low-density amorphous InGaZnO<sub>4</sub> (5.53 g/cm³), O atom (bonded to 1 In, 1 Ga and 1 Zn at 1.80 to 2.12 Å), defect-free, quenched sample 5; r2SCAN meta-GGA (remark: such values missed their lab check; a learned potential made the glass; the sign means little, as η is near 1); ¹⁷O QCC (C_Q): 3.20 MHz; η (EFG): 1